[DFT-r2SCAN] Mn3ZnGa4 (P4/mmm): density = 7.37 g/cm³, energy above competing phases = 29 meV/atom, cohesive energy = 2.97 eV/atom, states at Fermi level = 0.35 per eV per atom
[DFT-r2SCAN] TmTiO3Cl (C2/m): density = 5.75 g/cm³, energy above competing phases = -16 meV/atom
[DFT-r2SCAN] ZrTaIr2SnSb (P-4m2): density = 12.13 g/cm³, energy above competing phases = 15 meV/atom, cohesive energy = 6.47 eV/atom
[DFT-r2SCAN] Ti2(SO4)(OH)6 (C2/c): density = 2.45 g/cm³, cohesive energy = 4.65 eV/atom
[DFT-r2SCAN] Zn2ScTi2NbO10 (Pbcm): density = 4.51 g/cm³, energy above competing phases = 41 meV/atom, cohesive energy = 6.08 eV/atom
[DFT-r2SCAN] VRhGa2 (Pmmn): density = 8.69 g/cm³, cohesive energy = 4.41 eV/atom, states at Fermi level = 0.488 per eV per atom
[r2SCAN+rVV10] BiOS (I4/mmm): density = 7.63 g/cm³, energy above competing phases = 80 meV/atom, cohesive energy = 3.72 eV/atom
[r2SCAN+rVV10] Cu(NH3)2Br (C2/c): density = 2.71 g/cm³, energy above competing phases = 21 meV/atom, cohesive energy = 3.36 eV/atom